First-principles data

- oxygen vacancy in amorphous indium–gallium–zinc oxide (In:Ga:Zn atomic ratio 5:1:6), 162-atom sample no. 4: HSE06 (relaxed in HSE06) (remark: a learned potential made the glass; not checked against measurements; the RPA puts such levels lower in energy; corrected for the glass's own relaxation) transition level below conduction band (+2/0, between each charge's most stable site) -0.29 eV
- amorphous In-Ga-Zn oxide (In:Ga:Zn = 1:3:6), O atom (bonded to 1 Ga and 3 Zn; 3.54 Å from the defect) at an O vacancy holding one H (charge -1; as H on metal; the missing O was bonded to 1 In and 2 Zn; nearest metals Zn at 1.8 Å, In at 2.1 Å, Zn at 2.8 Å, Zn at 2.8 Å and Zn at 3.0 Å): DFT (r2SCAN) (remark: not checked against measurements; a learned potential made the glass; it may ionize in a larger cell; metals trap two of the electrons, and in HSE06 such forms are almost never as stable as charge +1; without the cell's charged background, about 0.2 eV higher per unit of positive charge; with the core hole its sign may differ) initial-state O 1s binding-energy shift (relative to its element's mean in the defect-free film) 0.42 eV, initial-state O 1s binding-energy shift (relative to the same atom without the defect) 0.04 eV
- Fe adatom on free-standing monolayer 2H-WS2: r2SCAN+rVV10 (remark: not checked against measurements) formation energy when neutral (from bcc Fe) 3.23 eV
- pristine tantalum (110) substrate, C atom (in C8H10O2Ru; bonded to O and Ru, and to 3 Ta of the surface; one of 2 alike) of the adsorbed product of the step Ru(dmbd)(CO)3 → Ru(dmbd)(CO)2* + CO* (dmbd = 2,3-dimethylbutadiene), coverage 0.81 per nm²: r2SCAN on r2SCAN+rVV10 geometries (remark: the product may have lower forms) Bader charge of C (ground state) -0.37 e, Bader charge of C (with the core hole, counting its charge) -0.78 e, adsorbate's gain of Bader electrons with the core hole (which overstates the charge transfer) 1.01
- gas-phase dissociation AlMe(SiMe3) → Al(SiMe3) + CH3: ωB97M-V//ωB97X-D3(BJ) (remark: not checked against measurements) bond dissociation energy at 0 K 2.13 eV
- loss of one Cl atom from adsorbed AlHCl2 to the surface, forming AlHCl* and Cl*, on Al-terminated Al3Ta(110): RPBE//rev-vdW-DF2 activation barrier from the adsorbed reactant 0.50 eV, energy of the transition state relative to the gas-phase reactant -1.00 eV
- dissociative attachment process e + MnS2 → S + MnS⁻ in the gas phase: PBE0-D3(BJ)//ωB97X-D3(BJ) (remark: not checked against measurements; a ground state's spin is unsure) thermochemical threshold energy at 0 K 1.17 eV
- otherwise H-passivated (110) surface of Si, band of the Si-H stretch of SiH bonded to two Cl and Si (one mode per cell) at the reacting site after the step SiHCl3(g) → SiHCl2* + Cl* (at two bonded surface atoms (bare Si and bare Si)), 1.3 nm² cell: DFT (PBEsol) (remark: the product may have lower forms) harmonic wavenumber 2168 cm-1
- Os [P6_3/mmc], freestanding nanowire (growth direction [0001], diameter 1 nm), 24 atoms per repeat: DFT (r2SCAN) (remark: not checked against measurements; magnetic here, unlike the bulk, perhaps spuriously) excess energy over the bulk crystal (0 K) 1.476 eV/atom, excess energy per nominal surface area (0 K) 4.20 J/m²
- rearranged form of fluorinated rutile TiO2(110), with terminal F and bridging F, after replacing 0.9 O per nm² by 2 F each, 1.15 nm² cell: HSE06//r2SCAN+rVV10 (remark: sensitive to the slab's thickness) highest occupied level of the slab's upper half (relative to vacuum) -10.25 eV, lowest unoccupied level of the slab's upper half (relative to vacuum) -6.01 eV
- Pt [Fm-3m], freestanding nanowire (growth direction [100], diameter 1.25 nm), 32 atoms per repeat, 300 K, current along the wire: RPBE on rescaled PBEsol geometries (remark: not checked against measurements) ballistic conductance (Fermi level shifted by -0.2 eV) 14.6 G₀, ballistic conductance (Fermi level shifted by -0.1 eV) 16.3 G₀, ballistic conductance (Fermi level shifted by +0.1 eV) 18.2 G₀, ballistic conductance (Fermi level shifted by +0.2 eV) 14.8 G₀
- isolated neutral F–Ne atom pair, lowest electronic state found, relative to the separate atoms: scalar-relativistic LDA (remark: not checked against measurements) interaction energy (0.3 Å apart) 955.9 eV, interaction energy (0.35 Å apart) 659.8 eV, interaction energy (0.4 Å apart) 463.4 eV, interaction energy (0.45 Å apart) 328.8 eV, interaction energy (0.5 Å apart) 236.3 eV, interaction energy (0.6 Å apart) 126.8 eV
- amorphous indium gallium zinc oxide with In:Ga:Zn = 10:1:1: hybrid DFT (HSE06) (remark: a learned potential made the glass) share of the highest filled state on In 5 %, share of the highest filled state on Ga 0 %, share of the highest filled state on Zn 7 %, share of the highest filled state on O 88 %
- prereactive complex in the gas-phase abstraction reaction of YCl3 with SiH3 forming YCl2 and SiH3Cl, doublet: ωB97M-V//ωB97X-D3(BJ) (remark: not checked against measurements) enthalpy at 298 K relative to the separated reactants -34.1 kJ/mol
- low-density amorphous InGaZnO4 (5.53 g/cm³), Zn atom (bonded to 4 O; to 5 O without the defect; 3.41 Å from the defect) at interstitial H (charge -1; as a hydroxyl; nearest metals Zn at 2.4 Å, Ga at 2.4 Å, Ga at 2.5 Å, Ga at 2.6 Å and In at 2.7 Å): DFT (r2SCAN) (remark: such values missed their lab check; a learned potential made the glass; metals trap two of the electrons, and in HSE06 such forms are almost never as stable as charge +1; includes a lasting rearrangement of the glass) quadrupole coupling C_Q of ⁶⁷Zn -18.5 MHz, field-gradient asymmetry η 0.66
- single Cu atom on freestanding monolayer h-BN with a single B vacancy whose 3 rim atoms are exchanged for O: RPBE on r2SCAN+rVV10 geometries (remark: not checked against measurements) barrier to pass through the sheet from where it lands 2.51 eV
- Ir(111), with a quarter layer of O in fcc hollows (2×2), surface Ir atom (bonded to 9 Ir, and to O of the adsorbate; 1.2 Å below the adsorbate-free surface's top heavy atom) beside intact adsorbed iPrOH, coverage 0.98 per nm²: r2SCAN+rVV10 shortest bond length Ir-Ir 2.70 Å, longest bond length Ir-Ir 2.73 Å, bond length Ir-O (to the adsorbate) 2.18 Å
- amorphous SiO2 with 4.1 OH per nm², reaction C8H11O3Si* + H* → C8H12O3Si at a full inhibitor layer of trimethoxy(phenyl)silane (bound by SiPh(OMe)3 + H* → SiC8H11O2* + CH4O; 2.1 per nm²), 1.45 nm² cell: transition-state theory on optB88-vdW//r2SCAN+rVV10 (remark: r2SCAN+rVV10 missed its lab check on layers' densities and losses; one patch of a glass that a learned potential made; the reference surface relaxed to a lower form; the slab has a lower form; with estimated vibrations) log10 of the rate constant of the forward reaction in s⁻¹ (250 °C) -3.3
- brookite-type TiO2 with 2 Bi on the Ti sublattice and 1 vacancy on the O sublattice per 8 formula units, lowest arrangement found, stress-free: HSE06 on r2SCAN+rVV10 geometries (remark: the same calculation in r2SCAN+rVV10 missed its lab check; the brookite cell is partly reconstructed; these methods wrongly put other TiO2 phases below rutile; the brookite cell's phonons weren't tested) energy relative to the rutile phase -84.3 meV per formula unit
- O vacancy near the interface of monoclinic HfO2(001) on amorphous SiO2, 3.5 Å into the monoclinic HfO2 from interface 2, at a site bonded to 3 Hf: DFT (r2SCAN) (remark: one site in one model; the defect moves or rebonds away from this site; a nearby site is lower; a lower state of another sort isn't counted; the same calculation in HSE06 missed its lab check) transition level above valence band of monoclinic HfO2 (+2/+1) 3.20 eV
- gaseous Hf(NH2)(NMe2)2, name: amidobis(dimethylamido)hafnium: ωB97M-V without VV10//ωB97X-D3(BJ) dipole moment 0.08 D
- bare Ge(100), with buckled dimers (p(2×2)), reaction SnCl4 → SnCl3* + Cl*, 1.28 nm² cell, gas at 10 Pa: transition-state theory on optB88-vdW//r2SCAN+rVV10 (remark: r2SCAN+rVV10 missed its lab check on sticking probabilities; a lower path may exist; an upper limit; no saddle was found; with estimated vibrations) log10 of the net rate per site in s⁻¹, ignoring competing reactions (150 °C) 4.2, log10 of the net rate per site in s⁻¹, ignoring competing reactions (250 °C) 4.2, log10 of the net rate per site in s⁻¹, ignoring competing reactions (350 °C) 4.1, log10 of the net rate per site in s⁻¹, ignoring competing reactions (450 °C) 4.1
- interstitial H in amorphous In-Zn oxide (In:Zn = 1:3), 153-atom sample no. 4: r2SCAN + transition-state theory (remark: a learned potential made the glass; not checked against measurements) ratio of the proton's diffusivity to the deuteron's (at 100 °C) 2.0, ratio of the proton's diffusivity to the deuteron's (at 200 °C) 1.6, ratio of the proton's diffusivity to the deuteron's (at 300 °C) 1.5, ratio of the proton's diffusivity to the deuteron's (at 400 °C) 1.4
- monoclinic ZrO2 (P21/c) alloyed with Ge at 6.25% of the metal sites, stress-free, one quasi-random Zr30Ge2O64 cell: DFT (r2SCAN) (remark: not checked against measurements) energy relative to the polar Pca21 phase -42.4 meV per formula unit